Computed values

formula  system  method  remark  thermodynamic charge-state transition energy (0/-1) measured from the valence band top of amorphous Al$_{2}$O$_{3}$ [eV]
an O vacancy with added F near the interface of amorphous Al2O3 on amorphous SiO2  2.1 Å into the amorphous Al2O3 from interface 1  HSE06 hybrid DFT  one site in one model; a metastable level; includes a wider rearrangement of the stack; this method missed its lab check  4.18